Relaxed structures from a DFT study of these cases:
- a 2-atom Ti cluster on bare RuAl(110)
- a single Ti adatom on bare RuAl(110)
- a 3-atom Ti cluster on bare RuAl(110)
- a 4-atom Ti cluster on bare RuAl(110)
- a 5-atom Ti cluster on bare RuAl(110)
- a 6-atom Ti cluster on bare RuAl(110)

They can include metastable forms and reference structures, such as a clean host or a free molecule. Learned potentials proposed many of the starting structures, and made any amorphous part.

A slab (Al32Ru32Ti4, net moment 3.2 μB), relaxed in r2SCAN+rVV10 with the first 32 atoms held:
68
Lattice="11.9071 0 0 -5.9535 8.4196 0 0 0 24.8" pbc="T T F"
Al 1.488 0 2
Al 4.465 0 2
Al 7.442 0 2
Al 10.419 0 2
Ru 0 2.105 2
Ru 2.977 2.105 2
Ru 5.954 2.105 2
Ru 8.93 2.105 2
Al -1.488 4.21 2
Al 1.488 4.21 2
Al 4.465 4.21 2
Al 7.442 4.21 2
Ru -2.977 6.315 2
Ru 0 6.315 2
Ru 2.977 6.315 2
Ru 5.954 6.315 2
Ru 0 0 4.105
Ru 2.977 0 4.105
Ru 5.954 0 4.105
Ru 8.93 0 4.105
Al -1.488 2.105 4.105
Al 1.488 2.105 4.105
Al 4.465 2.105 4.105
Al 7.442 2.105 4.105
Ru -2.977 4.21 4.105
Ru 0 4.21 4.105
Ru 2.977 4.21 4.105
Ru 5.954 4.21 4.105
Al -4.465 6.315 4.105
Al -1.488 6.315 4.105
Al 1.488 6.315 4.105
Al 4.465 6.315 4.105
Al -1.489 4.216 6.101
Al 1.467 4.209 6.143
Al 4.476 4.217 6.138
Al 1.458 0.014 6.178
Al 4.499 0.007 6.182
Ru -0.036 2.113 6.179
Ru 2.984 2.123 6.235
Ru 5.985 2.126 6.206
Ru 8.928 2.106 6.216
Al 7.454 4.217 6.152
Ru 0.002 6.314 6.232
Ru 2.974 6.295 6.25
Ru 5.96 6.31 6.25
Al 1.492 8.41 6.203
Al 4.461 8.414 6.205
Ru -2.977 6.313 6.256
Al 1.358 2.087 8.151
Al 4.586 2.066 8.204
Ru -0.009 0.011 8.338
Ru 8.939 0.004 8.319
Al 7.446 2.024 8.282
Al 10.42 2.076 8.319
Ru -2.945 4.194 8.33
Ru -0.052 4.242 8.33
Al -4.455 6.404 8.332
Al 1.487 6.362 8.323
Al 4.46 6.37 8.313
Ru 0.003 8.387 8.333
Ru 2.977 0.087 8.376
Ru 2.963 4.164 8.397
Ru 6.004 4.234 8.425
Al -1.504 6.356 8.392
Ti 1.281 3.968 10.081
Ti 7.724 4.201 10.068
Ti 2.915 1.288 10.161
Ti 4.413 3.933 10.172

A slab (Al32Ru32Ti4, net moment 0.5 μB), relaxed in RPBE with the first 32 atoms held:
68
Lattice="11.9071 0 0 -5.9535 8.4196 0 0 0 24.8" pbc="T T F"
Al 1.488 0 2
Al 4.465 0 2
Al 7.442 0 2
Al 10.419 0 2
Ru 0 2.105 2
Ru 2.977 2.105 2
Ru 5.954 2.105 2
Ru 8.93 2.105 2
Al -1.488 4.21 2
Al 1.488 4.21 2
Al 4.465 4.21 2
Al 7.442 4.21 2
Ru -2.977 6.315 2
Ru 0 6.315 2
Ru 2.977 6.315 2
Ru 5.954 6.315 2
Ru 0 0 4.105
Ru 2.977 0 4.105
Ru 5.954 0 4.105
Ru 8.93 0 4.105
Al -1.488 2.105 4.105
Al 1.488 2.105 4.105
Al 4.465 2.105 4.105
Al 7.442 2.105 4.105
Ru -2.977 4.21 4.105
Ru 0 4.21 4.105
Ru 2.977 4.21 4.105
Ru 5.954 4.21 4.105
Al -4.465 6.315 4.105
Al -1.488 6.315 4.105
Al 1.488 6.315 4.105
Al 4.465 6.315 4.105
Al 1.464 0.013 6.236
Al 4.494 0.008 6.239
Ru -0.034 2.115 6.228
Al -1.49 4.219 6.154
Al 1.468 4.209 6.2
Al 4.474 4.218 6.194
Al 7.454 4.219 6.211
Ru 2.985 2.122 6.285
Ru 5.983 2.129 6.257
Ru 8.928 2.11 6.265
Ru -2.977 6.316 6.302
Ru 0.001 6.314 6.279
Ru 2.973 6.292 6.296
Ru 5.961 6.308 6.298
Al 1.492 8.413 6.257
Al 4.461 8.413 6.259
Al 1.364 2.093 8.255
Al 4.579 2.071 8.314
Ru 8.937 0.004 8.403
Ru 11.898 0.009 8.432
Al 7.45 2.035 8.395
Al 10.417 2.08 8.439
Ru -2.944 4.202 8.436
Ru -0.054 4.245 8.438
Al -4.45 6.4 8.443
Al 1.488 6.355 8.435
Al 4.458 6.366 8.422
Ru 0.005 8.387 8.423
Ru 2.976 0.087 8.483
Ru 2.963 4.168 8.517
Ru 5.997 4.237 8.55
Al -1.507 6.36 8.512
Ti 1.273 3.955 10.243
Ti 7.727 4.206 10.226
Ti 2.9 1.298 10.318
Ti 4.406 3.935 10.334

A slab (Al32Ru32Ti4, net moment 2.2 μB), relaxed in r2SCAN+rVV10 with the first 32 atoms held:
68
Lattice="11.9071 0 0 -5.9535 8.4196 0 0 0 24.8" pbc="T T F"
Al 1.488 0 2
Al 4.465 0 2
Al 7.442 0 2
Al 10.419 0 2
Ru 0 2.105 2
Ru 2.977 2.105 2
Ru 5.954 2.105 2
Ru 8.93 2.105 2
Al -1.488 4.21 2
Al 1.488 4.21 2
Al 4.465 4.21 2
Al 7.442 4.21 2
Ru -2.977 6.315 2
Ru 0 6.315 2
Ru 2.977 6.315 2
Ru 5.954 6.315 2
Ru 0 0 4.105
Ru 2.977 0 4.105
Ru 5.954 0 4.105
Ru 8.93 0 4.105
Al -1.488 2.105 4.105
Al 1.488 2.105 4.105
Al 4.465 2.105 4.105
Al 7.442 2.105 4.105
Ru -2.977 4.21 4.105
Ru 0 4.21 4.105
Ru 2.977 4.21 4.105
Ru 5.954 4.21 4.105
Al -4.465 6.315 4.105
Al -1.488 6.315 4.105
Al 1.488 6.315 4.105
Al 4.465 6.315 4.105
Al 7.425 0 6.155
Al 10.435 0 6.155
Ru 0.03 2.104 6.182
Ru 2.977 2.113 6.184
Ru 5.924 2.104 6.182
Ru 8.93 2.099 6.22
Al -1.465 4.21 6.186
Al 1.494 4.212 6.201
Al 4.459 4.212 6.201
Al 7.418 4.21 6.186
Ru -2.977 6.308 6.211
Ru 0.006 6.31 6.228
Ru 2.977 6.327 6.24
Ru 5.948 6.31 6.228
Al -4.43 8.413 6.176
Al -1.523 8.414 6.176
Al -1.376 2.143 8.175
Al 7.33 2.143 8.175
Ru 2.977 0.008 8.312
Al 1.493 2.094 8.301
Al 4.461 2.094 8.301
Ru 0.011 4.229 8.325
Ru 2.977 4.166 8.309
Ru 5.943 4.229 8.324
Al -4.445 6.308 8.35
Al 1.501 6.274 8.315
Al 4.452 6.274 8.315
Ru -0.016 8.393 8.318
Ru 5.97 8.392 8.317
Ru 8.93 0.047 8.374
Ru 8.931 4.184 8.353
Al -1.508 6.308 8.35
Ti 7.343 0.232 10.13
Ti 10.518 0.232 10.13
Ti 8.931 2.79 10.209
Ti 8.931 1.373 12.4

A slab (Al32Ru32Ti4, net moment 3.8 μB), relaxed in RPBE with the first 32 atoms held:
68
Lattice="11.9071 0 0 -5.9535 8.4196 0 0 0 24.8" pbc="T T F"
Al 1.488 0 2
Al 4.465 0 2
Al 7.442 0 2
Al 10.419 0 2
Ru 0 2.105 2
Ru 2.977 2.105 2
Ru 5.954 2.105 2
Ru 8.93 2.105 2
Al -1.488 4.21 2
Al 1.488 4.21 2
Al 4.465 4.21 2
Al 7.442 4.21 2
Ru -2.977 6.315 2
Ru 0 6.315 2
Ru 2.977 6.315 2
Ru 5.954 6.315 2
Ru 0 0 4.105
Ru 2.977 0 4.105
Ru 5.954 0 4.105
Ru 8.93 0 4.105
Al -1.488 2.105 4.105
Al 1.488 2.105 4.105
Al 4.465 2.105 4.105
Al 7.442 2.105 4.105
Ru -2.977 4.21 4.105
Ru 0 4.21 4.105
Ru 2.977 4.21 4.105
Ru 5.954 4.21 4.105
Al -4.465 6.315 4.105
Al -1.488 6.315 4.105
Al 1.488 6.315 4.105
Al 4.465 6.315 4.105
Al 7.421 0 6.219
Al 10.44 0 6.218
Ru 0.029 2.103 6.228
Ru 2.977 2.11 6.228
Ru 5.925 2.103 6.227
Al -1.466 4.206 6.239
Al 7.42 4.206 6.239
Al -4.441 8.412 6.23
Al -1.512 8.412 6.23
Ru 8.931 2.1 6.271
Al 1.493 4.213 6.255
Al 4.461 4.214 6.255
Ru -2.977 6.305 6.263
Ru 0.001 6.31 6.272
Ru 2.977 6.33 6.29
Ru 5.953 6.31 6.272
Al -1.376 2.127 8.288
Al 7.329 2.127 8.286
Ru 2.977 0.004 8.398
Al 1.498 2.1 8.412
Al 4.456 2.099 8.411
Ru 0.009 4.229 8.418
Ru 2.977 4.18 8.392
Ru 5.945 4.229 8.418
Al 1.493 6.288 8.428
Al 4.461 6.289 8.427
Ru -5.924 8.393 8.43
Ru -0.03 8.393 8.43
Ru 8.93 0.047 8.476
Ru 8.93 4.164 8.462
Al -4.445 6.303 8.471
Al -1.509 6.303 8.471
Ti 7.386 0.254 10.322
Ti 10.474 0.252 10.322
Ti 8.928 2.85 10.364
Ti 8.931 1.129 12.524

A slab (Al32Ru32Ti5, net moment 2.6 μB), relaxed in PBEsol with the first 32 atoms held:
69
Lattice="11.9071 0 0 -5.9535 8.4196 0 0 0 24.8" pbc="T T F"
Al 1.488 0 2
Al 4.465 0 2
Al 7.442 0 2
Al 10.419 0 2
Ru 0 2.105 2
Ru 2.977 2.105 2
Ru 5.954 2.105 2
Ru 8.93 2.105 2
Al -1.488 4.21 2
Al 1.488 4.21 2
Al 4.465 4.21 2
Al 7.442 4.21 2
Ru -2.977 6.315 2
Ru 0 6.315 2
Ru 2.977 6.315 2
Ru 5.954 6.315 2
Ru 0 0 4.105
Ru 2.977 0 4.105
Ru 5.954 0 4.105
Ru 8.93 0 4.105
Al -1.488 2.105 4.105
Al 1.488 2.105 4.105
Al 4.465 2.105 4.105
Al 7.442 2.105 4.105
Ru -2.977 4.21 4.105
Ru 0 4.21 4.105
Ru 2.977 4.21 4.105
Ru 5.954 4.21 4.105
Al -4.465 6.315 4.105
Al -1.488 6.315 4.105
Al 1.488 6.315 4.105
Al 4.465 6.315 4.105
Al -4.415 8.418 6.14
Ru 0.016 2.106 6.221
Ru 2.972 2.106 6.183
Ru 5.916 2.102 6.162
Ru 8.942 2.103 6.231
Al -1.471 4.215 6.156
Al 1.514 4.215 6.178
Al 4.429 4.211 6.167
Al 7.422 4.207 6.155
Ru -2.978 6.292 6.226
Ru -0.001 6.322 6.219
Ru 2.972 6.323 6.209
Ru 5.953 6.316 6.237
Al -1.494 8.416 6.214
Al 1.478 8.415 6.195
Al 4.456 8.416 6.182
Al 7.314 2.105 8.129
Ru 2.954 0.049 8.285
Al -1.413 2.094 8.262
Al 4.452 2.091 8.326
Ru 2.983 4.193 8.292
Ru 5.921 4.222 8.308
Ru 0.005 4.26 8.309
Al -4.439 6.341 8.338
Al 4.446 6.282 8.322
Al -1.503 6.397 8.305
Ru -5.86 8.418 8.254
Ru 0.027 8.418 8.321
Al 1.494 2.155 8.372
Ru 8.911 4.178 8.359
Al 1.523 6.325 8.366
Ru 8.986 0.022 8.453
Ti 10.815 0.058 10.139
Ti -1.397 4.058 10.148
Ti 7.343 4.084 10.109
Ti 8.562 1.55 10.294
Ti 10.077 2.214 12.018

A slab (Al32Ru32Ti5, net moment 1.5 μB), relaxed in PBEsol with the first 32 atoms held:
69
Lattice="11.9071 0 0 -5.9535 8.4196 0 0 0 24.8" pbc="T T F"
Al 1.488 0 2
Al 4.465 0 2
Al 7.442 0 2
Al 10.419 0 2
Ru 0 2.105 2
Ru 2.977 2.105 2
Ru 5.954 2.105 2
Ru 8.93 2.105 2
Al -1.488 4.21 2
Al 1.488 4.21 2
Al 4.465 4.21 2
Al 7.442 4.21 2
Ru -2.977 6.315 2
Ru 0 6.315 2
Ru 2.977 6.315 2
Ru 5.954 6.315 2
Ru 0 0 4.105
Ru 2.977 0 4.105
Ru 5.954 0 4.105
Ru 8.93 0 4.105
Al -1.488 2.105 4.105
Al 1.488 2.105 4.105
Al 4.465 2.105 4.105
Al 7.442 2.105 4.105
Ru -2.977 4.21 4.105
Ru 0 4.21 4.105
Ru 2.977 4.21 4.105
Ru 5.954 4.21 4.105
Al -4.465 6.315 4.105
Al -1.488 6.315 4.105
Al 1.488 6.315 4.105
Al 4.465 6.315 4.105
Ru 0.035 2.103 6.121
Ru 2.942 2.107 6.12
Al 10.429 0.003 6.199
Ru 5.968 2.106 6.198
Ru 8.916 2.104 6.198
Al -1.46 4.221 6.181
Al 1.493 4.226 6.206
Al 4.455 4.207 6.199
Al 7.439 4.227 6.225
Ru -2.976 6.301 6.22
Ru -0.001 6.329 6.22
Ru 2.996 6.325 6.217
Ru 5.935 6.305 6.217
Al -4.47 8.403 6.207
Al -1.516 8.409 6.182
Al 1.491 8.403 6.225
Al -1.339 2.138 8.092
Al 4.315 2.075 8.092
Al 7.443 2.104 8.239
Ru -0.009 0.011 8.306
Al 1.488 2.106 8.288
Ru 0.029 4.224 8.3
Ru 2.985 4.2 8.306
Al -4.481 6.338 8.271
Al 1.504 6.292 8.27
Ru -3.005 8.407 8.3
Ru 5.897 0.062 8.41
Ru -2.92 4.149 8.407
Al -1.488 6.315 8.37
Al 4.466 6.314 8.39
Ru 8.941 0.08 8.51
Ru 5.944 4.128 8.508
Ti 9.263 1.849 10.258
Ti 5.623 2.342 10.259
Ti 7.65 4.259 10.252
Ti 1.279 8.361 10.256
Ti 7.441 2.097 11.922

A slab (Al32Ru32Ti5, net moment 2.1 μB), relaxed in PBEsol with the first 32 atoms held:
69
Lattice="11.9071 0 0 -5.9535 8.4196 0 0 0 24.8" pbc="T T F"
Al 1.488 0 2
Al 4.465 0 2
Al 7.442 0 2
Al 10.419 0 2
Ru 0 2.105 2
Ru 2.977 2.105 2
Ru 5.954 2.105 2
Ru 8.93 2.105 2
Al -1.488 4.21 2
Al 1.488 4.21 2
Al 4.465 4.21 2
Al 7.442 4.21 2
Ru -2.977 6.315 2
Ru 0 6.315 2
Ru 2.977 6.315 2
Ru 5.954 6.315 2
Ru 0 0 4.105
Ru 2.977 0 4.105
Ru 5.954 0 4.105
Ru 8.93 0 4.105
Al -1.488 2.105 4.105
Al 1.488 2.105 4.105
Al 4.465 2.105 4.105
Al 7.442 2.105 4.105
Ru -2.977 4.21 4.105
Ru 0 4.21 4.105
Ru 2.977 4.21 4.105
Ru 5.954 4.21 4.105
Al -4.465 6.315 4.105
Al -1.488 6.315 4.105
Al 1.488 6.315 4.105
Al 4.465 6.315 4.105
Al 4.512 -0.001 6.155
Ru 0 2.105 6.225
Ru 2.999 2.105 6.209
Ru 5.954 2.105 6.179
Ru 8.909 2.105 6.209
Al -1.474 4.213 6.174
Al 1.474 4.214 6.174
Al 4.512 4.211 6.155
Al 7.395 4.211 6.155
Ru -2.977 6.315 6.245
Ru 0 6.293 6.219
Ru 2.977 6.315 6.246
Ru 5.954 6.337 6.219
Al -4.48 8.416 6.174
Al 1.441 8.419 6.156
Al 4.48 8.416 6.174
Al 1.548 2.105 8.193
Al 10.36 2.105 8.192
Ru 5.952 0.031 8.287
Ru 3.03 4.23 8.282
Ru 5.955 4.178 8.287
Ru 8.876 4.229 8.282
Al -1.447 6.332 8.342
Al 1.446 6.333 8.342
Al 4.508 6.296 8.342
Al 7.401 6.297 8.341
Ru -2.922 8.4 8.281
Ru 2.923 8.399 8.282
Al 4.485 2.106 8.352
Al 7.422 2.104 8.352
Ru 0 0.009 8.514
Ru 0 4.201 8.514
Ti 1.893 0.263 10.12
Ti 10.011 0.267 10.121
Ti -1.894 3.945 10.121
Ti 1.896 3.945 10.121
Ti 0 2.105 10.42

A slab (Al32Ru32Ti5, net moment 2.1 μB), relaxed in PBEsol with the first 32 atoms held:
69
Lattice="11.9071 0 0 -5.9535 8.4196 0 0 0 24.8" pbc="T T F"
Al 1.488 0 2
Al 4.465 0 2
Al 7.442 0 2
Al 10.419 0 2
Ru 0 2.105 2
Ru 2.977 2.105 2
Ru 5.954 2.105 2
Ru 8.93 2.105 2
Al -1.488 4.21 2
Al 1.488 4.21 2
Al 4.465 4.21 2
Al 7.442 4.21 2
Ru -2.977 6.315 2
Ru 0 6.315 2
Ru 2.977 6.315 2
Ru 5.954 6.315 2
Ru 0 0 4.105
Ru 2.977 0 4.105
Ru 5.954 0 4.105
Ru 8.93 0 4.105
Al -1.488 2.105 4.105
Al 1.488 2.105 4.105
Al 4.465 2.105 4.105
Al 7.442 2.105 4.105
Ru -2.977 4.21 4.105
Ru 0 4.21 4.105
Ru 2.977 4.21 4.105
Ru 5.954 4.21 4.105
Al -4.465 6.315 4.105
Al -1.488 6.315 4.105
Al 1.488 6.315 4.105
Al 4.465 6.315 4.105
Al 1.537 0.001 6.156
Al 4.417 0.002 6.155
Al 7.457 0.003 6.175
Al 10.404 0.003 6.176
Ru 0 2.105 6.247
Ru 2.977 2.128 6.22
Ru 5.954 2.105 6.247
Ru 8.93 2.082 6.22
Al -1.536 4.208 6.155
Al 1.503 4.207 6.175
Al 4.451 4.207 6.175
Al 7.49 4.209 6.155
Ru -2.977 6.315 6.178
Ru -0.023 6.314 6.208
Ru 2.977 6.315 6.227
Ru 5.976 6.315 6.208
Al 1.424 6.314 8.191
Al 4.53 6.315 8.192
Ru 0.057 0.02 8.283
Ru 5.895 0.019 8.28
Al 1.532 2.09 8.341
Al 4.424 2.091 8.341
Al 7.483 2.119 8.342
Al 10.376 2.119 8.341
Ru -2.977 4.238 8.289
Ru -0.058 4.19 8.283
Ru 6.012 4.191 8.282
Al -4.44 6.316 8.348
Al -1.512 6.314 8.348
Ru -2.975 8.392 8.29
Ru 2.977 4.224 8.522
Ru 2.976 8.405 8.523
Ti 1.072 4.476 10.124
Ti 4.88 4.477 10.124
Ti 1.07 8.152 10.123
Ti 4.879 8.154 10.124
Ti 2.976 6.315 10.409

A slab (Al32Ru32Ti5), relaxed in PBEsol with the first 32 atoms held:
69
Lattice="11.9071 0 0 -5.9535 8.4196 0 0 0 24.8" pbc="T T F"
Al 1.488 0 2
Al 4.465 0 2
Al 7.442 0 2
Al 10.419 0 2
Ru 0 2.105 2
Ru 2.977 2.105 2
Ru 5.954 2.105 2
Ru 8.93 2.105 2
Al -1.488 4.21 2
Al 1.488 4.21 2
Al 4.465 4.21 2
Al 7.442 4.21 2
Ru -2.977 6.315 2
Ru 0 6.315 2
Ru 2.977 6.315 2
Ru 5.954 6.315 2
Ru 0 0 4.105
Ru 2.977 0 4.105
Ru 5.954 0 4.105
Ru 8.93 0 4.105
Al -1.488 2.105 4.105
Al 1.488 2.105 4.105
Al 4.465 2.105 4.105
Al 7.442 2.105 4.105
Ru -2.977 4.21 4.105
Ru 0 4.21 4.105
Ru 2.977 4.21 4.105
Ru 5.954 4.21 4.105
Al -4.465 6.315 4.105
Al -1.488 6.315 4.105
Al 1.488 6.315 4.105
Al 4.465 6.315 4.105
Ru 2.992 2.098 6.147
Al 1.51 0.008 6.206
Ru 0.01 2.101 6.188
Ru 5.945 2.104 6.189
Ru 8.914 2.105 6.21
Al -1.469 4.228 6.172
Al 1.513 4.218 6.196
Al 4.425 4.21 6.155
Al 7.439 4.207 6.156
Ru -2.985 6.303 6.227
Ru 0.009 6.313 6.221
Ru 2.955 6.336 6.179
Ru 5.98 6.326 6.208
Al -1.49 8.413 6.219
Al 1.476 8.416 6.208
Al 4.467 8.415 6.229
Al -1.476 2.15 8.133
Al 4.45 6.244 8.148
Al 7.338 2.051 8.246
Al 1.597 2.161 8.195
Ru 2.964 0.033 8.319
Al 4.461 2.07 8.302
Ru 3.011 4.204 8.307
Ru 5.931 4.2 8.291
Al -4.477 6.396 8.327
Al -1.494 6.366 8.275
Ru 0.015 8.376 8.312
Ru 0.021 4.199 8.394
Ru 8.892 4.213 8.393
Al 1.523 6.3 8.368
Ru 8.974 0.042 8.578
Ru -0.009 0.083 8.572
Ti 7.213 4.131 10.084
Ti -1.432 4.073 10.172
Ti -0.014 1.745 10.314
Ti 4.484 7.772 10.277
Ti 9.049 1.769 10.351

A slab (Al32Ru32Ti5), relaxed in PBEsol with the first 32 atoms held:
69
Lattice="11.9071 0 0 -5.9535 8.4196 0 0 0 24.8" pbc="T T F"
Al 1.488 0 2
Al 4.465 0 2
Al 7.442 0 2
Al 10.419 0 2
Ru 0 2.105 2
Ru 2.977 2.105 2
Ru 5.954 2.105 2
Ru 8.93 2.105 2
Al -1.488 4.21 2
Al 1.488 4.21 2
Al 4.465 4.21 2
Al 7.442 4.21 2
Ru -2.977 6.315 2
Ru 0 6.315 2
Ru 2.977 6.315 2
Ru 5.954 6.315 2
Ru 0 0 4.105
Ru 2.977 0 4.105
Ru 5.954 0 4.105
Ru 8.93 0 4.105
Al -1.488 2.105 4.105
Al 1.488 2.105 4.105
Al 4.465 2.105 4.105
Al 7.442 2.105 4.105
Ru -2.977 4.21 4.105
Ru 0 4.21 4.105
Ru 2.977 4.21 4.105
Ru 5.954 4.21 4.105
Al -4.465 6.315 4.105
Al -1.488 6.315 4.105
Al 1.488 6.315 4.105
Al 4.465 6.315 4.105
Ru -2.962 6.322 6.146
Al 4.464 0.006 6.218
Al 7.429 0.004 6.209
Al 10.421 0.006 6.228
Ru 0.027 2.094 6.208
Ru 2.968 2.116 6.228
Ru 5.962 2.107 6.221
Ru 8.908 2.085 6.18
Al -1.529 4.21 6.156
Al 1.486 4.213 6.155
Al 4.485 4.192 6.173
Al 7.465 4.202 6.197
Ru -0.009 6.316 6.189
Ru 2.961 6.316 6.209
Ru 5.964 6.319 6.188
Al -4.443 8.412 6.205
Al -1.504 2.175 8.148
Al 4.475 6.269 8.132
Al -4.353 6.261 8.193
Al 1.387 6.371 8.242
Ru 5.965 0.042 8.312
Al 1.477 2.023 8.33
Al 4.462 2.057 8.275
Ru -2.945 4.215 8.307
Ru -0.022 4.219 8.292
Al -1.493 6.346 8.3
Ru -2.986 8.388 8.318
Al 7.473 2.117 8.369
Ru 2.938 4.207 8.391
Ru 5.973 4.225 8.399
Ru 5.948 8.336 8.571
Ru 3.024 8.379 8.578
Ti 1.255 4.298 10.083
Ti 4.513 4.349 10.175
Ti 10.454 0.643 10.275
Ti 3.092 6.656 10.349
Ti 5.939 6.662 10.311

A slab (Al32Ru32Ti5, net moment 1.6 μB), relaxed in PBEsol with the first 32 atoms held:
69
Lattice="11.9071 0 0 -5.9535 8.4196 0 0 0 24.8" pbc="T T F"
Al 1.488 0 2
Al 4.465 0 2
Al 7.442 0 2
Al 10.419 0 2
Ru 0 2.105 2
Ru 2.977 2.105 2
Ru 5.954 2.105 2
Ru 8.93 2.105 2
Al -1.488 4.21 2
Al 1.488 4.21 2
Al 4.465 4.21 2
Al 7.442 4.21 2
Ru -2.977 6.315 2
Ru 0 6.315 2
Ru 2.977 6.315 2
Ru 5.954 6.315 2
Ru 0 0 4.105
Ru 2.977 0 4.105
Ru 5.954 0 4.105
Ru 8.93 0 4.105
Al -1.488 2.105 4.105
Al 1.488 2.105 4.105
Al 4.465 2.105 4.105
Al 7.442 2.105 4.105
Ru -2.977 4.21 4.105
Ru 0 4.21 4.105
Ru 2.977 4.21 4.105
Ru 5.954 4.21 4.105
Al -4.465 6.315 4.105
Al -1.488 6.315 4.105
Al 1.488 6.315 4.105
Al 4.465 6.315 4.105
Ru 0.036 2.103 6.118
Ru 2.941 2.108 6.118
Al 10.428 0.003 6.198
Ru 5.966 2.106 6.197
Ru 8.918 2.104 6.197
Al -1.46 4.22 6.182
Al 1.491 4.226 6.206
Al 4.456 4.208 6.198
Al 7.439 4.226 6.223
Ru -2.975 6.299 6.215
Ru -0.001 6.331 6.215
Ru 2.993 6.324 6.215
Ru 5.937 6.306 6.215
Al -4.468 8.404 6.206
Al -1.517 8.41 6.182
Al 1.491 8.404 6.223
Al -1.335 2.136 8.093
Al 4.311 2.075 8.093
Al 7.443 2.105 8.228
Ru -0.007 0.008 8.303
Al 1.488 2.105 8.278
Ru 0.029 4.225 8.296
Ru 2.983 4.203 8.303
Al -4.479 6.336 8.262
Al 1.502 6.293 8.261
Ru -3.006 8.405 8.297
Ru 5.896 0.062 8.412
Ru -2.919 4.148 8.41
Al -1.488 6.315 8.365
Al 4.466 6.314 8.382
Ru 8.943 0.084 8.511
Ru 5.942 4.125 8.509
Ti 7.644 4.272 10.249
Ti 9.245 1.859 10.255
Ti 5.64 2.337 10.255
Ti 1.284 8.351 10.252
Ti 7.441 2.099 11.914

A slab (Al32Ru32Ti5, net moment 6.5 μB), relaxed in r2SCAN+rVV10 with the first 32 atoms held:
69
Lattice="11.9071 0 0 -5.9535 8.4196 0 0 0 24.8" pbc="T T F"
Al 1.488 0 2
Al 4.465 0 2
Al 7.442 0 2
Al 10.419 0 2
Ru 0 2.105 2
Ru 2.977 2.105 2
Ru 5.954 2.105 2
Ru 8.93 2.105 2
Al -1.488 4.21 2
Al 1.488 4.21 2
Al 4.465 4.21 2
Al 7.442 4.21 2
Ru -2.977 6.315 2
Ru 0 6.315 2
Ru 2.977 6.315 2
Ru 5.954 6.315 2
Ru 0 0 4.105
Ru 2.977 0 4.105
Ru 5.954 0 4.105
Ru 8.93 0 4.105
Al -1.488 2.105 4.105
Al 1.488 2.105 4.105
Al 4.465 2.105 4.105
Al 7.442 2.105 4.105
Ru -2.977 4.21 4.105
Ru 0 4.21 4.105
Ru 2.977 4.21 4.105
Ru 5.954 4.21 4.105
Al -4.465 6.315 4.105
Al -1.488 6.315 4.105
Al 1.488 6.315 4.105
Al 4.465 6.315 4.105
Al 7.458 0.003 6.172
Al 10.403 0.003 6.171
Ru 0 2.105 6.249
Ru 2.977 2.124 6.219
Ru 5.954 2.105 6.248
Ru 8.93 2.086 6.219
Al -1.539 4.213 6.16
Al 1.504 4.207 6.171
Al 4.45 4.207 6.171
Al 7.493 4.213 6.16
Ru -2.977 6.315 6.181
Ru -0.013 6.315 6.218
Ru 2.977 6.315 6.237
Ru 5.966 6.315 6.218
Al -4.414 8.417 6.16
Al -1.539 8.417 6.16
Al 1.436 6.315 8.213
Al 4.518 6.315 8.212
Ru 0.05 0.025 8.294
Ru 5.903 0.025 8.293
Al 1.538 2.085 8.329
Al 4.416 2.085 8.328
Al 7.491 2.125 8.328
Al 10.369 2.126 8.329
Ru -2.977 4.246 8.313
Ru -0.05 4.185 8.294
Ru 6.004 4.185 8.294
Al -4.45 6.315 8.326
Al -1.503 6.315 8.327
Ru -2.976 8.384 8.313
Ru 2.977 4.214 8.515
Ru 2.977 8.416 8.516
Ti 1.089 4.437 10.139
Ti 4.864 4.436 10.139
Ti 1.088 8.194 10.14
Ti 4.865 8.193 10.139
Ti 2.977 6.315 10.511

A slab (Al32Ru32Ti5, net moment 2.5 μB), relaxed in RPBE with the first 32 atoms held:
69
Lattice="11.9071 0 0 -5.9535 8.4196 0 0 0 24.8" pbc="T T F"
Al 1.488 0 2
Al 4.465 0 2
Al 7.442 0 2
Al 10.419 0 2
Ru 0 2.105 2
Ru 2.977 2.105 2
Ru 5.954 2.105 2
Ru 8.93 2.105 2
Al -1.488 4.21 2
Al 1.488 4.21 2
Al 4.465 4.21 2
Al 7.442 4.21 2
Ru -2.977 6.315 2
Ru 0 6.315 2
Ru 2.977 6.315 2
Ru 5.954 6.315 2
Ru 0 0 4.105
Ru 2.977 0 4.105
Ru 5.954 0 4.105
Ru 8.93 0 4.105
Al -1.488 2.105 4.105
Al 1.488 2.105 4.105
Al 4.465 2.105 4.105
Al 7.442 2.105 4.105
Ru -2.977 4.21 4.105
Ru 0 4.21 4.105
Ru 2.977 4.21 4.105
Ru 5.954 4.21 4.105
Al -4.465 6.315 4.105
Al -1.488 6.315 4.105
Al 1.488 6.315 4.105
Al 4.465 6.315 4.105
Al 1.534 0.002 6.208
Al 4.42 0.002 6.207
Al 7.452 0 6.232
Al 10.408 0 6.232
Al -1.533 4.208 6.207
Al 1.499 4.21 6.232
Al 4.455 4.21 6.232
Al 7.487 4.208 6.208
Ru -2.977 6.315 6.233
Ru 0 2.105 6.294
Ru 2.977 2.133 6.272
Ru 5.954 2.105 6.294
Ru 8.93 2.077 6.272
Ru -0.017 6.315 6.271
Ru 2.977 6.315 6.292
Ru 5.971 6.315 6.271
Al 1.43 6.315 8.321
Al 4.523 6.315 8.321
Ru 0.059 0.021 8.399
Ru 5.894 0.021 8.398
Al 1.528 2.096 8.441
Al 4.426 2.096 8.441
Al 7.482 2.114 8.442
Al 10.379 2.114 8.441
Ru -2.977 4.234 8.398
Ru -0.059 4.189 8.398
Ru 6.013 4.189 8.399
Ru -2.977 8.395 8.398
Al -4.442 6.315 8.463
Al -1.511 6.315 8.463
Ru 2.977 4.22 8.663
Ru 2.977 8.409 8.664
Ti 1.056 4.45 10.302
Ti 4.898 4.451 10.302
Ti 1.055 8.179 10.303
Ti 4.898 8.179 10.302
Ti 2.977 6.315 10.632
